Simulation summary

We ran SG4 on Sr2SH2 (P-3m1) and found that its hole conductivity effective mass (directional harmonic mean) is 0.524 m_e, its arithmetic mean of the Voigt and Reuss shear moduli is 28.13 GPa, its Young's modulus E in the Hill approximation is 69.50 GPa, its C11 is 77.80 GPa and its C12 is 22.83 GPa.